First-principles data

[r²SCAN] Ga at the Mo(110)/Ru(0001) coincidence interface, one impurity atom per 1.05 nm², near-coincidence match of 15:16 surface cells, in-plane rotation 24.7°, misfit accommodated by straining the ruthenium 3% and 0.9% (remark: not checked against measurements; an idealized interface, with no sites tried inside the Ru): solute segregation energy from a bulk Mo substitutional site to the Ru fracture surface (negative = favourable) = -0.74 eV
[r²SCAN] Zn at the coincidence interface of Mo(110) with Ti-terminated TiN(111), one solute atom per 0.98 nm², matched at 14:13 surface cells, rotated by 0.8°, TiN strained by 0.2% and -2.7% (remark: not checked against measurements; an idealized interface, with no sites tried inside the TiN): free-surface segregation energy of a substitutional solute in bulk molybdenum, segregated to the TiN fracture surface (negative if bound) = -0.68 eV
[r²SCAN] Ni at the bcc Mo Σ13 (510)[001] symmetric tilt boundary, 1 solute atom per 0.76 nm² (remark: not checked against measurements): solute segregation energy at the fracture surface, lowest-energy site of both surfaces, relative to a substitutional site in bulk Mo (negative means attraction to the surface) = -1.78 eV
[r²SCAN] Mg at the coincidence interface of Mo(110) with Si-terminated 3C-SiC(111), one solute atom per 0.84 nm², matched at 6:5 surface cells, rotated by 19.5°, SiC strained by 2.3% and 0.2% (remark: not checked against measurements; an idealized interface, with no sites tried inside the SiC): surface segregation energy, substitutional solute in bulk Mo to the Mo fracture surface, negative if bound = -1.56 eV